Simulation summary

r2SCAN gives As4 Mo1 Nb1 (P2/m, monoclinic) a V/N of 17.6 Å3/atom.